Simulation summary

We ran HISS on tetragonal Ga5NAs4 [I-4] and found that its second-order elastic constant C13 is 68.10 GPa, its second-order elastic constant C33 is 152.9 GPa, its second-order elastic constant C44 is 77.91 GPa, its Hill-averaged Poisson ratio is 0.237, its empirical-model Hv is 9.230 GPa and its longitudinal sound velocity vl (polycrystalline) is 5.616 km s⁻¹.
When GeSi9 [R3m] is calculated with DFT-PBEsol, the second-order elastic constant C13 is 42.60 GPa, the second-order elastic constant C33 is 188.1 GPa, the second-order elastic constant C44 is 54.95 GPa, the Hill-averaged Poisson ratio is 0.228, the empirical-model Hv is 9.159 GPa and the longitudinal sound velocity vl (polycrystalline) is 8.039 km s⁻¹.
We ran rVV10 on trigonal V3S5Se [P3m1] and found that its second-order elastic constant C13 is 14.79 GPa, its second-order elastic constant C33 is 47.16 GPa, its second-order elastic constant C44 is 11.19 GPa, its largest atomic spin magnetic moment is 0.803 Bohr magnetons and its Hill-averaged Poisson ratio is 0.266.
We ran DFT-PBEsol on SrPtAl2 [R3m] and found that its second-order elastic constant C13 is 27.46 GPa, its second-order elastic constant C33 is 84.66 GPa, its second-order elastic constant C44 is 24.08 GPa, its ħω_p (directional average) is 4.572 eV, its in-plane Drude plasma frequency is 4.882 eV and its ωp ∥ c is 3.880 eV.
When rhombohedral Bi2S2Se [R-3m] is calculated with rev-vdW-DF2, the second-order elastic constant C13 is 23.15 GPa, the second-order elastic constant C33 is 41.52 GPa, the second-order elastic constant C44 is 26.13 GPa and the Hill-averaged Poisson ratio is 0.245.
We ran PBEsol+D4+SOC on RbK4AgSb2 [R-3m] and found that its second-order elastic constant C13 is 5.52 GPa, its second-order elastic constant C33 is 41.52 GPa, its second-order elastic constant C44 is 2.07 GPa and its Hill-averaged Poisson ratio is 0.339.
When hexagonal Cu2Nb [P6/mmm] is calculated with DFT-HSE06, the second-order elastic constant C13 is 76.63 GPa, the second-order elastic constant C33 is 418.8 GPa, the second-order elastic constant C44 is 58.20 GPa, the Hill-averaged Poisson ratio is 0.279, the longitudinal sound velocity vl (polycrystalline) is 5.688 km s⁻¹ and the transverse wave speed cT in a polycrystalline solid is 3.148 km s⁻¹.
We ran DFT-PBEsol on tetragonal ZnLiAs [P4/nmm] and found that its second-order elastic constant C13 is 21.98 GPa, its second-order elastic constant C33 is 84.18 GPa, its second-order elastic constant C44 is 22.24 GPa, its Hill-averaged Poisson ratio is 0.306, its longitudinal sound velocity vl (polycrystalline) is 3.980 km s⁻¹ and its transverse wave speed cT in a polycrystalline solid is 2.105 km s⁻¹.
We ran N12 on trigonal Ba3Se2Te [P-3m1] and found that its second-order elastic constant C13 is 24.81 GPa, its second-order elastic constant C33 is 53.59 GPa, its second-order elastic constant C44 is 26.36 GPa, its Hill-averaged Poisson ratio is 0.257, its longitudinal sound velocity vl (polycrystalline) is 3.457 km s⁻¹ and its transverse wave speed cT in a polycrystalline solid is 1.977 km s⁻¹.
We ran DFT-PBEsol on tetragonal Zn2RhSc [I4/mmm] and found that its second-order elastic constant C13 is 110.0 GPa, its second-order elastic constant C33 is 159.9 GPa, its second-order elastic constant C44 is 85.92 GPa, its ħω_p (directional average) is 5.279 eV, its in-plane Drude plasma frequency is 5.670 eV and its ωp ∥ c is 4.395 eV.
We ran DFT-PBEsol on rhombohedral BiHgAs [R3m] and found that its second-order elastic constant C13 is 15.17 GPa, its second-order elastic constant C33 is 28.68 GPa, its second-order elastic constant C44 is 12.59 GPa, its Hill-averaged Poisson ratio is 0.294, its longitudinal sound velocity vl (polycrystalline) is 2.061 km s⁻¹ and its transverse wave speed cT in a polycrystalline solid is 1.113 km s⁻¹.
We ran DFT-PBEsol on tetragonal Zn4CaO5 [I4/mmm] and found that its second-order elastic constant C13 is 124.5 GPa, its second-order elastic constant C33 is 276.0 GPa, its second-order elastic constant C44 is 79.85 GPa, its Hill-averaged Poisson ratio is 0.301, its longitudinal sound velocity vl (polycrystalline) is 6.451 km s⁻¹ and its transverse wave speed cT in a polycrystalline solid is 3.443 km s⁻¹.
When tetragonal RhVZr2 [P4/mmm] is calculated with DFT-PBEsol, the second-order elastic constant C13 is 116.8 GPa, the second-order elastic constant C33 is 230.9 GPa, the second-order elastic constant C44 is 61.30 GPa and the Hill-averaged Poisson ratio is 0.377.
We ran DFT-PBEsol on LaPdNiZn [R3m] and found that its second-order elastic constant C13 is 61.50 GPa, its second-order elastic constant C33 is 128.2 GPa, its second-order elastic constant C44 is 25.30 GPa, its Hill-averaged Poisson ratio is 0.336, its longitudinal sound velocity vl (polycrystalline) is 3.995 km s⁻¹ and its transverse wave speed cT in a polycrystalline solid is 1.986 km s⁻¹.
When tetragonal SrHN [I4mm] is calculated with DFT-PBEsol, the second-order elastic constant C13 is 25.26 GPa, the second-order elastic constant C33 is 135.5 GPa, the second-order elastic constant C44 is 8.35 GPa and the Hill-averaged Poisson ratio is 0.322.
We ran DFT-PBEsol on tetragonal SrNa2SiO4 [I-42m] and found that its second-order elastic constant C13 is 56.81 GPa, its second-order elastic constant C33 is 119.1 GPa, its second-order elastic constant C44 is 27.93 GPa, its Hill-averaged Poisson ratio is 0.357, its longitudinal sound velocity vl (polycrystalline) is 5.472 km s⁻¹ and its transverse wave speed cT in a polycrystalline solid is 2.577 km s⁻¹.
When tetragonal ZnBe2Se2Te [I-4m2] is calculated with DFT-PBEsol, the second-order elastic constant C13 is 49.26 GPa, the second-order elastic constant C33 is 105.4 GPa, the second-order elastic constant C44 is 50.23 GPa, the Hill-averaged Poisson ratio is 0.255, the longitudinal sound velocity vl (polycrystalline) is 4.890 km s⁻¹ and the transverse wave speed cT in a polycrystalline solid is 2.805 km s⁻¹.
We ran DFT-PBEsol on rhombohedral Zn2Cd3Te5 [R3m] and found that its second-order elastic constant C13 is 29.16 GPa, its second-order elastic constant C33 is 79.16 GPa, its second-order elastic constant C44 is 14.52 GPa, its Hill-averaged Poisson ratio is 0.331, its longitudinal sound velocity vl (polycrystalline) is 3.378 km s⁻¹ and its transverse wave speed cT in a polycrystalline solid is 1.700 km s⁻¹.
When TiSn3C4 [P3m1] is calculated with DFT-PBEsol, the second-order elastic constant C13 is 72.35 GPa, the second-order elastic constant C33 is 270.5 GPa, the second-order elastic constant C44 is 52.87 GPa, the Hill-averaged Poisson ratio is 0.286, the longitudinal sound velocity vl (polycrystalline) is 6.208 km s⁻¹ and the transverse wave speed cT in a polycrystalline solid is 3.397 km s⁻¹.
When tetragonal La2SrS2F4 [I4/mmm] is calculated with HISS+SOC, the second-order elastic constant C13 is 65.08 GPa, the second-order elastic constant C33 is 144.5 GPa, the second-order elastic constant C44 is 50.29 GPa, the Hill-averaged Poisson ratio is 0.275, the longitudinal sound velocity vl (polycrystalline) is 5.560 km s⁻¹ and the transverse wave speed cT in a polycrystalline solid is 3.098 km s⁻¹.
When tetragonal MnCdP [P4/nmm] is calculated with DFT-PBEsol, the second-order elastic constant C13 is 78.92 GPa, the second-order elastic constant C33 is 219.4 GPa, the second-order elastic constant C44 is 49.91 GPa, the largest atomic spin magnetic moment is 0.428 Bohr magnetons, the Hill-averaged Poisson ratio is 0.304 and the longitudinal sound velocity vl (polycrystalline) is 5.278 km s⁻¹.
We ran DFT-PBEsol on tetragonal Ba4PBiO [I4mm] and found that its second-order elastic constant C13 is 22.08 GPa, its second-order elastic constant C33 is 66.29 GPa, its second-order elastic constant C44 is 14.78 GPa, its Hill-averaged Poisson ratio is 0.296, its longitudinal sound velocity vl (polycrystalline) is 3.274 km s⁻¹ and its transverse wave speed cT in a polycrystalline solid is 1.761 km s⁻¹.
When tetragonal ZnNiY2 [P4/mmm] is calculated with DFT-PBEsol, the second-order elastic constant C13 is 55.47 GPa, the second-order elastic constant C33 is 117.4 GPa, the second-order elastic constant C44 is 33.92 GPa, the Hill-averaged Poisson ratio is 0.302, the longitudinal sound velocity vl (polycrystalline) is 4.518 km s⁻¹ and the transverse wave speed cT in a polycrystalline solid is 2.406 km s⁻¹.
We ran DFT-PBEsol on tetragonal Li2AgPS4 [I-42m] and found that its second-order elastic constant C13 is 34.70 GPa, its second-order elastic constant C33 is 47.32 GPa, its second-order elastic constant C44 is 14.81 GPa, its Hill-averaged Poisson ratio is 0.350, its longitudinal sound velocity vl (polycrystalline) is 4.541 km s⁻¹ and its transverse wave speed cT in a polycrystalline solid is 2.180 km s⁻¹.
We ran DFT-PBEsol on tetragonal PdKRbH2 [I4mm] and found that its second-order elastic constant C13 is 8.42 GPa, its second-order elastic constant C33 is 33.71 GPa, its second-order elastic constant C44 is 6.01 GPa, its Hill-averaged Poisson ratio is 0.279, its longitudinal sound velocity vl (polycrystalline) is 2.888 km s⁻¹ and its transverse wave speed cT in a polycrystalline solid is 1.600 km s⁻¹.
We ran DFT-PBEsol on rhombohedral Al4CdP4Se [R3m] and found that its second-order elastic constant C13 is 45.96 GPa, its second-order elastic constant C33 is 154.3 GPa, its second-order elastic constant C44 is 31.08 GPa, its Hill-averaged Poisson ratio is 0.296, its longitudinal sound velocity vl (polycrystalline) is 6.300 km s⁻¹ and its transverse wave speed cT in a polycrystalline solid is 3.389 km s⁻¹.
We ran DFT-PBEsol on trigonal ZnCd3Se3Te [P3m1] and found that its second-order elastic constant C13 is 35.11 GPa, its second-order elastic constant C33 is 87.98 GPa, its second-order elastic constant C44 is 13.92 GPa, its Hill-averaged Poisson ratio is 0.352, its longitudinal sound velocity vl (polycrystalline) is 3.606 km s⁻¹ and its transverse wave speed cT in a polycrystalline solid is 1.721 km s⁻¹.
We ran DFT-PBEsol on rhombohedral MnRu3La2 [R-3m] and found that its second-order elastic constant C13 is 110.1 GPa, its second-order elastic constant C33 is 178.5 GPa, its second-order elastic constant C44 is 16.69 GPa, its largest atomic spin magnetic moment is 3.069 Bohr magnetons, its Hill-averaged Poisson ratio is 0.441 and its longitudinal sound velocity vl (polycrystalline) is 4.061 km s⁻¹.
We ran DFT-PBEsol on Gd3NiAg2 [P4/mmm] and found that its second-order elastic constant C13 is 63.48 GPa, its second-order elastic constant C33 is 100.3 GPa, its second-order elastic constant C44 is 27.95 GPa, its largest atomic spin magnetic moment is 7.106 Bohr magnetons, its Hill-averaged Poisson ratio is 0.354 and its longitudinal sound velocity vl (polycrystalline) is 3.346 km s⁻¹.
We ran DFT-HSE06 on tetragonal SnZr2Zn [I4/mmm] and found that its second-order elastic constant C13 is 79.86 GPa, its second-order elastic constant C33 is 163.4 GPa, its second-order elastic constant C44 is 91.41 GPa, its Hill-averaged Poisson ratio is 0.273, its longitudinal sound velocity vl (polycrystalline) is 4.931 km s⁻¹ and its transverse wave speed cT in a polycrystalline solid is 2.755 km s⁻¹.
We ran DFT-PBEsol on ZrVW2 [P4/mmm] and found that its second-order elastic constant C13 is 160.0 GPa, its second-order elastic constant C33 is 252.3 GPa, its second-order elastic constant C44 is 36.98 GPa, its ħω_p (directional average) is 6.934 eV, its in-plane Drude plasma frequency is 7.416 eV and its ωp ∥ c is 5.851 eV.
When trigonal Rb3BrI2 [P-3m1] is calculated with BLYP, the second-order elastic constant C13 is 8.71 GPa, the second-order elastic constant C33 is 16.07 GPa, the second-order elastic constant C44 is 8.14 GPa, the Hill-averaged Poisson ratio is 0.284, the longitudinal sound velocity vl (polycrystalline) is 2.430 km s⁻¹ and the transverse wave speed cT in a polycrystalline solid is 1.334 km s⁻¹.